amorphous oxide of In and Ga in the atomic ratio 2:1, In atom (with a share of the trapped electrons; neighbours O at 2.10, 2.18 and 2.40 Å; H at 2.11 Å; nearest metal In at 2.82 Å; 1.4 Å from the defect) at an O vacancy with one H 2.6 Å away (charge -1; as H on metal; the missing O was bonded to 2 In and 1 Ga; the metals nearest to the vacant site are In at 1.4 Å, In at 1.9 Å, Ga at 2.2 Å, In at 3.4 Å and In at 3.4 Å); r²SCAN (remark: such values missed their lab check, which had only other elements; a learned potential made the glass; metals trap two of the electrons, and in HSE06 such forms are almost never as stable as charge +1); quadrupole coupling C_Q of ¹¹⁵In -349 MHz; field-gradient asymmetry η 0.53
amorphous oxide of In and Zn in the atomic ratio 1:1, In atom (bonded to 5 O; 3.01 Å from the defect) at interstitial H (charge -1; as H on metal; nearest metals In at 1.9 Å, Zn at 2.0 Å, In at 2.2 Å, In at 3.0 Å and In at 3.4 Å); LAK on r²SCAN geometries (remark: such values missed their lab check, which had only other elements; a learned potential made the glass; usually not the lowest form at this charge; includes a lasting rearrangement of the glass; the sign means little, as η is near 1); quadrupole coupling C_Q of ¹¹⁵In -110 MHz
amorphous In-Zn oxide (In:Zn = 2:1), In atom (with a share of the trapped electrons; neighbours O at 2.08, 2.25, 2.36 and 2.49 Å; nearest metal Zn at 2.76 Å; 1.8 Å from the defect) at an O vacancy with one H 4.4 Å away (charge -1; as H on metal; the missing O was bonded to 2 In and 2 Zn; the metals nearest to the vacant site are In at 1.8 Å, In at 2.0 Å, Zn at 2.2 Å, Zn at 3.2 Å and In at 3.5 Å); r²SCAN (remark: such values missed their lab check, which had only other elements; a learned potential made the glass; the structure isn't a minimum in HSE06; it may ionize in a larger cell; metals trap two of the electrons, and in HSE06 such forms are almost never as stable as charge +1); quadrupole coupling C_Q of ¹¹⁵In -255 MHz; field-gradient asymmetry η 0.62
a-In–Ga–Zn–O with cation ratio In:Ga:Zn = 1:4:1, In atom (bonded to 5 O at 2.07 to 2.20 Å), pristine structure from quench run 6; HSE06 on r²SCAN geometries (remark: such values missed their lab check, which had only other elements; a learned potential made the glass); quadrupole coupling C_Q of ¹¹⁵In 189 MHz
a-In–Ga–Zn–O with cation ratio In:Ga:Zn = 2:3:1, In atom (bonded to 5 O; 3.87 Å from the defect) at an O vacancy (charge +2; the missing O was bonded to 2 Ga and 1 Zn; nearest metals Ga at 1.7 Å, Ga at 2.3 Å, Zn at 2.5 Å, Ga at 3.4 Å and Zn at 3.7 Å); HSE06 on r²SCAN geometries (remark: such values missed their lab check, which had only other elements; a learned potential made the glass; includes a lasting rearrangement of the glass; the sign means little, as η is near 1); quadrupole coupling C_Q of ¹¹⁵In -125 MHz
a-In–Ga–Zn–O with cation ratio In:Ga:Zn = 3:2:1, In atom (bonded to 6 O at 2.12 to 2.40 Å), pristine structure from quench run 3; r²SCAN (remark: such values missed their lab check, which had only other elements; a learned potential made the glass); quadrupole coupling C_Q of ¹¹⁵In 159 MHz; field-gradient asymmetry η 0.50
a-In–Ga–Zn–O with cation ratio In:Ga:Zn = 3:1:1, In atom (neighbours O at 2.08, 2.15, 2.16, 2.23 and 2.30 Å; H at 1.97 Å; nearest metal Ga at 3.06 Å; 1.97 Å from the defect) at an O vacancy holding one H (charge +1; as H on metal; the missing O was bonded to 3 In; nearest metals In at 2.0 Å, In at 2.1 Å, In at 2.3 Å, Zn at 2.8 Å and Ga at 3.3 Å); r²SCAN (remark: such values missed their lab check, which had only other elements; a learned potential made the glass; includes a lasting rearrangement of the glass); quadrupole coupling C_Q of ¹¹⁵In 129 MHz; field-gradient asymmetry η 0.38
amorphous oxide of In and Zn in the atomic ratio 5:1, In atom (neighbours O at 2.06, 2.06, 2.17 and 2.17 Å; H at 1.87 Å; nearest metal Zn at 3.07 Å; 1.87 Å from the defect) at interstitial H (charge -1; as H on metal; nearest metals In at 1.9 Å, In at 2.0 Å, In at 2.8 Å, Zn at 3.0 Å and In at 3.2 Å); LAK on r²SCAN geometries (remark: such values missed their lab check, which had only other elements; a learned potential made the glass; usually not the lowest form at this charge; includes a lasting rearrangement of the glass); quadrupole coupling C_Q of ¹¹⁵In 337 MHz; field-gradient asymmetry η 0.48
a-InGaZnO<sub>4</sub> (cooling rate 3 K/ps), In atom (bonded to 4 O; to 5 O without the defect; 2.29 Å from the defect) at an O vacancy (charge 0; the missing O was bonded to 2 In and 1 Ga; nearest metals In at 1.4 Å, In at 2.3 Å, Ga at 2.4 Å, In at 3.1 Å and Zn at 3.2 Å); LAK on r²SCAN geometries (remark: such values missed their lab check, which had only other elements; a learned potential made the glass); quadrupole coupling C_Q of ¹¹⁵In -183 MHz
amorphous In2O3, In atom (bonded to 5 O; 3.49 Å from the defect) at interstitial H (charge +1; as a hydroxyl; nearest metals In at 2.6 Å, In at 2.7 Å, In at 3.1 Å, In at 3.3 Å and In at 3.4 Å); r²SCAN (remark: such values missed their lab check, which had only other elements; a learned potential made the glass; includes a lasting rearrangement of the glass); quadrupole coupling C_Q of ¹¹⁵In 253 MHz; field-gradient asymmetry η 0.52
a-In–Ga–Zn–O with cation ratio In:Ga:Zn = 1:2:1, In atom (neighbours O at 2.09, 2.17, 2.18, 2.19 and 2.25 Å; nearest metal Ga at 3.06 Å; 3.38 Å from the defect) at interstitial H (charge +1; as a hydroxyl; nearest metals Ga at 2.4 Å, Ga at 2.5 Å, In at 2.6 Å, Ga at 2.7 Å and In at 3.0 Å); r²SCAN (remark: such values missed their lab check, which had only other elements; a learned potential made the glass; the sign means little, as η is near 1); quadrupole coupling C_Q of ¹¹⁵In -236 MHz; field-gradient asymmetry η 0.98
a-In–Ga–Zn–O with cation ratio In:Ga:Zn = 10:1:1, In atom (bonded to 5 O; 3.52 Å from the defect) at an O vacancy holding one H (charge -1; as H on metal; the missing O was bonded to 2 In and 1 Ga; nearest metals In at 1.6 Å, In at 2.1 Å, Ga at 2.4 Å, Zn at 3.6 Å and In at 3.9 Å); HSE06 on r²SCAN geometries (remark: such values missed their lab check, which had only other elements; a learned potential made the glass; it may ionize in a larger cell; metals trap two of the electrons, and in HSE06 such forms are almost never as stable as charge +1); quadrupole coupling C_Q of ¹¹⁵In 307 MHz